With DFT (PBEsol), we obtain for the Bf-titanium monoboride (100) surface (4.9 Å thick layer) a surface energy γ of 3.5 J/m2.
Calculations on the RuNb2 (10-10) surface [P-3m1] (15.6 Å thick layer) with r2SCAN meta-GGA yield a surface energy γ of 2.7 J/m2.